{"compound": "I4/m Ga2Te5(100) on I-42d CuInSe2(101)", "method": "r2SCAN+rVV10 with HSE06 band edges", "valence band lineup (Ga2Te5 measured from CuInSe2) [eV]": -0.812, "conduction band lineup (Ga2Te5 measured from CuInSe2) [eV]": -0.0581}
{"compound": "HfZrO4(10-2) (P21) [ferroelectric hafnia (210)]/BN(110) (F-43m) interface, fit 2", "method": "r2SCAN+rVV10 with HSE06 band edges", "valence band lineup (HfZrO4 measured from BN) [eV]": -0.802, "conduction band lineup (HfZrO4 measured from BN) [eV]": -0.874}
{"compound": "Fdd2 Au2O3(010) on Pnnm OsP2(010), fit 2", "method": "r2SCAN+rVV10 with HSE06 band edges", "valence band lineup (Au2O3 measured from OsP2) [eV]": 0.309, "conduction band lineup (Au2O3 measured from OsP2) [eV]": 1.43}
{"compound": "MoS2(0001) (P63/mmc)/WSe2(0001) (P63/mmc) interface", "method": "r2SCAN+rVV10 with HSE06 band edges", "valence band lineup (MoS2 measured from WSe2) [eV]": -0.580, "conduction band lineup (MoS2 measured from WSe2) [eV]": -0.549, "experiment": "the interface of WSe2 with MoS2: valence band offset 0.83 eV (in size, atomically thin van der Waals heterostructure, micro-beam XPS and STM/STS), conduction band offset 0.76 eV (in size, atomically thin van der Waals heterostructure, micro-beam XPS and STM/STS)"}